Computed values

non-crystalline InGaZnO₄, In atom (neighbours O at 2.14, 2.16, 2.31 and 2.43 Å; nearest metal Zn at 3.01 Å; 2.47 Å from the defect) with the most spin in its sphere at an O vacancy holding one H (charge 0; as H on metal; the missing O was bonded to 1 In, 1 Ga and 1 Zn; nearest metals Ga at 1.8 Å, Zn at 2.1 Å, In at 2.5 Å, Zn at 2.7 Å and Zn at 3.2 Å) by LAK on r²SCAN geometries (remark: a learned potential made the glass; it may ionize in a larger cell; this form is never the stable one in HSE06) → net s spin on the atom (in its PAW sphere) 0.192 electrons, net p spin on the atom (in its PAW sphere) 0.062 electrons, net d spin on the atom (in its PAW sphere) 0.001 electrons